Within r2SCAN, interstitial Ag in zinc-blende GaAs [F-43m] (in the lowest form on its migration path) (remark: a rival form or path lies close; this method missed its lab check) is found to have a relaxation volume (charge +1, Fermi level at the valence band top) of 18.3 Å³ and a relaxation volume (charge +1, Fermi level at the conduction band bottom) of 36.0 Å³.
Within rev-vdW-DF2, RhCl3 adsorbed on Rh(111) precovered with 7.0 CH3 per nm² (1.01 nm² cell) is found to have a net Bader charge on the adsorbate of -0.74 e, a work function change on adsorption of 1.39 eV and a highest harmonic wavenumber of the adsorbate of 336 cm-1.
[Cr(C₃H₄N₂)₂(H₂O)₄]³⁺(aq) (octahedral, quartet, ligand bound by 2 ring N, protonated at ring N ×2; ligand, in any protonation state: imidazole) was studied in B3LYP-D4/C-PCM with 12 explicit outer waters, where its mean bond length from Cr to the ligand's ring N equals 2.037 Å, its mean bond length from Cr to water equals 2.004 Å, its number of hydrogen bonds donated to the outer waters equals 9 and its number of hydrogen bonds accepted from the outer waters equals 1.
A surface Si atom (bonded to 3 N; 0.2 Å below the adsorbate-free surface's top heavy atom) beside reacted BCl3 (split into BCl2 (on N) and Cl (on Si)) on bare β-Si3N4(10-10) (coverage 0.76 per nm²) was studied in r2SCAN ΔSCF on r2SCAN+rVV10 geometries (remark: its lab check passed, but had no case like this; other products may be lower), where its core-level Si 2p3/2 binding energy (from the vacuum level of the adsorbate-free surface, calibrated to one measured line) equals 108.37 eV, its core-level Si 2p3/2 binding-energy shift (relative to the substrate's own line) equals 0.98 eV, its initial-state part of the Si 2p3/2 shift (relative to the substrate's own line) equals 1.00 eV and its final-state (screening) part of the Si 2p3/2 shift (relative to the substrate's own line) equals -0.02 eV.
An O atom (bonded to 3 Zn; 2.89 Å from the defect) at interstitial H (charge -1; as H on metal; nearest metals Zn at 1.6 Å, Zn at 1.7 Å, Zn at 2.9 Å, Zn at 3.1 Å and Ga at 3.2 Å) in amorphous GaZnO_x (Ga/Zn = 1/2) was studied in LAK on r2SCAN geometries (remark: such values missed their lab check; a learned potential made the glass; usually not the lowest form at this charge), where its quadrupole coupling C_Q of ¹⁷O equals 4.34 MHz.
Within r2SCAN-D4//ωB97X-D3(BJ), the vapor-phase conversion of RuH(O)F₃ and AlH₃ into RuH₂(O)F₂ and AlH₂F by exchange of ligands (remark: not checked against measurements; a species has a lower, rearranged form) is found to have a reaction enthalpy at 298 K of -204.4 kJ/mol.
Within harmonic transition-state theory on RPBE//rev-vdW-DF2, Si₃H₈(ads) → SiH₃SiHSiH₃(ads) + H(ads) on Si-terminated NiSi₂(111), PF₃-precovered at 1.7 nm⁻² (1.15 nm² cell) (remark: an adsorbed state may be short-lived) is found to have a log10 of the backward rate constant in s⁻¹ (300 °C, per site at unit coverages) of -0.5.
Within LAK on r2SCAN geometries, an O atom (bonded to 4 In at 2.13 to 2.23 Å) in In₂O₃ in the amorphous phase (defect-free, quenched sample 6) (remark: such values missed their lab check; a learned potential made the glass) is found to have a quadrupole coupling C_Q of ¹⁷O of -1.85 MHz.
Within rev-vdW-DF2, SiH(CH₃)₃* → Si(CH₃)₃* + H* on Ir(111) precovered with 1.9 hfac nm⁻² (1.61 nm² cell, hfac: hexafluoroacetylacetonate) (remark: this method missed its lab check on clean surfaces' barriers; any barrier to entering the layer is left out) is found to have an energy of the transition state relative to the gas-phase reactant of -0.58 eV.
Within ωB97X-D3(BJ), the transition state of the gas-phase ligand exchange Ni(acac)2 + AlH(CH3)2 → NiH(acac) + Al(acac)(CH3)2 (triplet path, step 2 of 2; acac: acetylacetonate) is found to have a Ni-O distance (bond that the reaction breaks) of 2.07 Å, a Ni-O Mayer bond order (bond that the reaction breaks) of 0.26, a Al-H distance (bond that the reaction breaks) of 1.71 Å, a Al-H Mayer bond order (bond that the reaction breaks) of 0.51, a Ni-H distance (bond that the reaction forms) of 1.70 Å and a Ni-H Mayer bond order (bond that the reaction forms) of 0.47.
Interstitial Ir in α-quartz SiO2 [P3221] (charge +2, spin 1/2, about C1 symmetry, nucleus: Ir with 5 O at 2.01 to 2.47 Å, part of the defect and with the most spin) was studied in DD-PBE0 on HSE06 geometries (remark: transition-metal guests' couplings missed their lab check; much of the isotropic part may be the PAW potential's error; the PAW potential made test molecules' isotropic parts too large; the orbital term is left out, and may be large; the isotropic part lacks core polarization), where its isotropic ¹⁹³Ir hyperfine coupling a equals 160 MHz.
Within r2SCAN on HSE06 geometries, the O-Ge pair (Oᵢ–Ge_{La}) in A-type La₂O₃ (charge 0, spin 1/2, about C1 symmetry, nucleus: O with 1 O at 2.19 Å and 5 La at 2.49 to 2.88 Å, with the most spin) (remark: this charge is never the stable one) is found to have a quadrupole coupling eQVzz/h of ¹⁷O of -8.47 MHz and a net spin on the atom (in its Voronoi cell) of 0.534 electrons.
The reaction Si-O + NH3 → Si-NH2 + H-O of one molecule with one Si-O bond in TiSi₂O₆ glass (at one 1.64 Å bond picked for a low transition state, with the attacked Si bonded to 4 O, and the leaving O to 1 Si and 1 Ti at an angle of 140° to the bond, in the product) was studied in r2SCAN+rVV10 (remark: a learned potential made the glass), where its Bader charge of the attacked Si equals 3.22 e, its Bader charge of the leaving O equals -1.14 e, its Bader charge of the molecule's N equals -1.61 e and its Bader charge of the transferred H equals 0.65 e.
Within PBEsol on HSE06 geometries, S on Si's site next to interstitial N in diamond cubic Si [Fd-3m] (charge 0, spin 1/2, about Cs symmetry, nucleus: Si with 1 S at 2.30 Å and 3 Si at 2.34 to 2.35 Å, 3.9 Å from the atom with the most spin) (remark: the cell is far too small for this state; the isotropic part lacks core polarization) is found to have an isotropic ²⁹Si hyperfine coupling a of -12.9 MHz and an axial ²⁹Si hyperfine coupling b (A∥ = a + 2b) of -5.15 MHz.
a single Zr adatom at a close-packed step of Cu(100) was studied in transition-state theory on PBEsol with r2SCAN+rVV10's prefactor (remark: the same calculation in r2SCAN+rVV10 missed its lab check on barriers; the adatom is metastable, as it's lower once it enters or rearranges the surface), where its rate per path of descending the step by a hop (25 °C) equals 3.7e-12 s⁻¹, its rate per path of descending the step by a hop (100 °C) equals 2.5e-07 s⁻¹, its rate per path of descending the step by a hop (250 °C) equals 0.079 s⁻¹ and its rate per path of descending the step by a hop (400 °C) equals 89 s⁻¹.
Be substituting for Al (Be_{Al}) in monoclinic Al₇BN₈ [Cm, #8] (an ordered alloy, on the 4b site with 4 N neighbours at a mean 1.90 Å) was studied in r2SCAN with HSE06 band edges (remark: this method missed its lab check on levels), where its zero phonon line (electron capture at charge 0) equals 3.61 eV, its relaxation energy (electron capture at charge 0) equals 1.30 eV, its mean phonon energy (electron capture at charge 0) equals 69 meV, its lower bound on the Huang Rhys factor (electron capture at charge 0) equals 18.9, its classical barrier to nonradiative capture (electron capture at charge 0) equals 1.02 eV and its emission width at 300 K (electron capture at charge 0) equals 0.76 eV.